Simulation summary

When an N atom (bonded to 1 Al at 1.86 Å and 3 Ti at 1.97 to 2.03 Å; bonded to the added Al; in the electrode's outer plane) at Al on Ti's site (0.9 Å outside the electrode's outer plane) in a stack of a-HfO2 between two TiN(001) contacts (5.2 extra O/nm²) is calculated with LAK ΔSCF on r²SCAN geometries (remark: atoms' shifts narrowly missed their lab check; one small model of the interface; the stack has a lower, rebuilt form; includes a wider rearrangement of the stack; atoms move off their sites), the XPS binding-energy shift of N 1s from the same atom's defect-free value is -0.46 eV.